Simulation summary

## InGaZnO4 (amorphous), In atom (neighbours O at 2.06, 2.10, 2.18, 2.22 and 2.26 Å; nearest metal Zn at 3.11 Å; 4.61 Å from the defect) at an O vacancy (charge +1; the missing O was bonded to 3 In and 1 Zn; nearest metals Zn at 1.8 Å, In at 2.0 Å, In at 2.3 Å, In at 2.5 Å and Ga at 3.6 Å)
LAK on r2SCAN geometries results
remark: a learned potential made the glass; this form is never the stable one in HSE06
s-projected atomic spin population (PAW sphere): 0.005 electrons
on-site p spin magnetisation within the PAW radius: 0.003 electrons
d-orbital spin population in the atom's PAW sphere: 0.000 electrons